optB88-vdW predicts that monoclinic SnGe$_5$SiC in Pm, monoclinic (remark: doubtful: it includes the strain energy of another functional's geometry) has a formation energy of 0.28 eV per atom.
PBEsol+SOC predicts that orthorhombic CeNiGe$_3$ in Fmm2, orthorhombic has a computed band gap of 0.00 eV. Measurements on CeNiGe3 (Cmmm) find a band gap of 0 eV (a metal, no gap).
WC gives Cs3Rb5Te4 in Pm (remark: doubtful: it includes the strain energy of another functional's geometry) a formation energy of -0.99 eV per atom.
DFT-HSE06 predicts that HfAuCd2 in F-43m has a computed band gap of 0.00 eV.